Calculated properties

the gas-phase dissociative ionization e⁻ + GeH3(OSiMe3) → GeH3⁺ + OSiMe3 + 2 e⁻ by r²SCAN-D4//ωB97X-D3(BJ) (remark: not checked against measurements) → 0 K thermochemical threshold energy 12.33 eV
the gas-phase ion-pair formation e⁻ + TaCl(NH2) → TaCl⁺ + NH2⁻ + e⁻ by B2GP-PLYP-D3(BJ)//ωB97X-D3(BJ) (remark: not checked against measurements; a ground state's spin is unsure) → 0 K thermochemical threshold energy 11.45 eV